Calculated properties

Formula, System, Theory, Remark, Result
amorphous InGaZnO_x (In/Ga/Zn molar ratio 1/4/1), "Ga atom (bonded to 5 O; 3.53 Å from the defect) at interstitial H (charge +1; as a hydroxyl; nearest metals Ga at 2.4 Å, Zn at 2.5 Å, In at 2.6 Å, In at 2.8 Å and Zn at 3.4 Å)", DFT (r2SCAN), such values missed their lab check; a learned potential made the glass, C_Q (e²qQ/h) of ⁷¹Ga 8.7 MHz; asymmetry parameter η of the electric field gradient tensor 0.82
C on Si's site near the interface of SiO2 on the polar faces of 4H-SiC, "0.9 Å into the amorphous SiO2 from interface 2, the C face, (000-1), of 4H-SiC against SiO2, at a site bonded to 1 C + 3 O", DFT (r2SCAN), one site in one model; one charge is only metastable; the same calculation in HSE06 missed its lab check, thermodynamic charge-state transition energy (0/-1) measured from the valence band top of 4H-SiC 4.48 eV; thermodynamic charge-state transition energy (0/-2) measured from the valence band top of 4H-SiC 3.95 eV; thermodynamic charge-state transition energy (-1/-2) measured from the valence band top of 4H-SiC 3.42 eV
B-doped rock-salt MgO with 2 Mg vacancies (4 B for Mg in 16 formula units), "minimum-energy configuration among those sampled, fully optimized, Cm symmetry, a ≤ b ≤ c in pseudocubic notation", DFT (LDA), not checked against measurements; the rock-salt cell is partly reconstructed, unit cell parameter a 4.164 angstrom; b 4.164 angstrom; lattice constant c 4.251 angstrom; volume per formula unit 18.43 Å^3; greatest deviation of any interaxial angle from 90° 0.5 °
polar orthorhombic (Pca21) HfO2 with Ca on 6.25% of the cation sites and W on 6.25% of the cation sites, "stress-free, one quasi-random Hf28Ca2W2O64 cell, uniform polarization reversal through the tetragonal structure", r²SCAN+rVV10, -, average anion displacement relative to the cations 0.564 angstrom; average effective charge carried by an anion during switching -1.96 e
the gas-phase dissociation HfF4(CO) → HfF4 + CO, -, CCSD(T)//ωB97X-D3(BJ), not checked against measurements, ΔE_diss(0 K) 0.29 eV
"F-substituted H/4H-SiC(000-1) (one H atop each outermost C, 9.2 H per nm² replaced)", "removal of one surface atom as SiF(g), cell area 0.98 nm²", r²SCAN+rVV10, "not checked against measurements; a rebuilt layer, which a real surface needn't reach; an upper bound; on the hexagonally stacked one of this polytype's two terraces; this coverage is unstable against its neighbours, or a lower structure was missed", "removal energy at the easiest site found, with any ligands taken from the surface 7.67 eV"
reaction NiCp(NO)* → Ni(cyclo[CCHCHCHCH])(NO)* + H* on Ni-terminated δ-Ni2Si(100) (axes b < a < c) precovered with 5.7 CH3 per nm², A = 1.05 nm², rev-vdW-DF2, "the layer rearranges into a higher form than its reference, and a lower one may exist", "transition-state C–H bond length for the bond being broken 1.90 angstrom; imaginary frequency of the transition state (magnitude, rigid slab) 725 1/cm; transition-state net Bader charge of the adsorbate -0.57 e; E_ZPE(TS) − E_ZPE(IS) -0.20 eV"
"TiN(111), with a full layer of O in the places of the next N, and H on one O in three", "surface O atom (bonded to 3 Ti; 0.1 Å below the adsorbate-free surface's top heavy atom) beside reacted CF2 (turned into CHF2 (with H from the slab, on O)), coverage 1.08 per nm²", PBEsol ΔSCF on r²SCAN+rVV10 geometries, "its lab check passed, but had no case like this; an idealized termination; other products may be lower", "E_B(O 1s) (E_F = 0, calibrated to one experimental line) 530.23 eV"